First-principles data

| Compound | Case | Functional | Remark | C_Q(²H) [MHz] | Quadrupolar asymmetry parameter η_Q |
|---|---|---|---|---|---|
| low-density amorphous InGaZnO₄ (4.75 g/cm³) | H atom (neighbours In at 2.03 Å (which has 5 O), In at 2.07 Å (5 O), In at 2.35 Å (4 O); nearest O at 2.64 and 2.70 Å) at an O vacancy holding one H (charge +1; as H on metal; the missing O was bonded to 3 In; nearest metals In at 2.0 Å, In at 2.2 Å, In at 2.3 Å, Ga at 3.2 Å and Zn at 3.6 Å) | r²SCAN | such values missed their lab check, which had only other elements; a learned potential made the glass | 0.028 | 0.45 |